Computed values

crystal; space group; case; method; remark; result; lab value
ScMg2Rh3; P-3m1; -; r²SCAN; -; "shear modulus μ 65 GPa; Young's modulus E 169 GPa"; -
Fe3Al13; R3c; -; r²SCAN; -; formation energy per atom -0.16 eV atom⁻¹; -
MnGa4; Im-3m; -; r2SCAN, for the best-conducting or the mean polarisation; above a zero of ε1 at 0.91 eV that is too damped to count; lowest plasmon excitation energy (polarization-averaged or polarized along the best-conducting direction) 14.72 eV; -
SiS; Cmcm; -; HSE06; -; "computed smallest direct gap 0.97 eV; crystal density 1.96 g/cm^3; signed distance to the hull of all other phases (positive above) 91 meV/atom"; SiS (phase not stated): density = 1.853 g/cm³ (288 K)
Cs2SnBr6; Fm-3m; -; HSE06; -; formation energy per atom -1.37 eV atom⁻¹; -
CdHfN2; P3m1; -; G0W0 with spin-orbit coupling; -; computed electronic band gap 2.02 eV; -
chalcopyrite AgAlTe2; -; -; Boltzmann equation in r2SCAN+rVV10; -; "relative coherence contribution to the lattice thermal conductivity at room temperature (BTE, r2SCAN) 5.58 %; ratio of maximum to minimum directional lattice thermal conductivity at room temperature from the Boltzmann transport equation with the r2SCAN functional 1.11; smallest principal value of the lattice thermal conductivity tensor at room temperature from the Boltzmann transport equation with r²SCAN 1.43 W/m-K; mean fractional phonon linewidth at room temperature from r²SCAN Boltzmann transport calculations 2.72 %; lattice thermal conductivity (κ_xx + κ_yy + κ_zz)/3 at room temperature (r2SCAN, BTE) 1.53 W/m-K"; -
AgCuAl2S4; I-42m; (102) slab; r²SCAN; -; surface formation energy 0.54 J m⁻²; -
Sr2GaGeP; P21/m; -; r²SCAN; -; max. principal κ_L (300 K, BTE, r2SCAN) 4.26 W/m-K; -
Ni6SbTe2; I-4m2; -; r2SCAN+rVV10; -; bulk modulus K 124 GPa; -
Hf2TiN2; R-3m; -; r²SCAN; -; net spin moment 0.00 μB/atom; -
Fe2NiB; I-4; (301) slab; r²SCAN; -; surface formation energy 2.58 J m⁻²; -
K2AsS3; C2/m; -; r2SCAN+rVV10; -; formation energy per atom -0.93 eV atom⁻¹; -
orthorhombic perovskite YGaO3; -; -; Boltzmann equation in r2SCAN; -; "relative coherence contribution to the lattice thermal conductivity at room temperature (BTE, r2SCAN) 8.62 %; ratio of maximum to minimum directional lattice thermal conductivity at room temperature from the Boltzmann transport equation with the r2SCAN functional 1.12; smallest principal value of the lattice thermal conductivity tensor at room temperature from the Boltzmann transport equation with r²SCAN 6.65 W/m-K; mean fractional phonon linewidth at room temperature from r²SCAN Boltzmann transport calculations 2.28 %; lattice thermal conductivity (κ_xx + κ_yy + κ_zz)/3 at room temperature (r2SCAN, BTE) 7.12 W/m-K; direction-averaged κ_L (r2SCAN, 300 K, 20 nm grains) 3.32 W/m-K"; -
InP; -; -; strained cells' stresses (r2SCAN); -; longitudinal modulus used as AMSET input 114 GPa; -
BaAu2SnS4; I222; -; r2SCAN+rVV10; -; bulk modulus K 35 GPa; -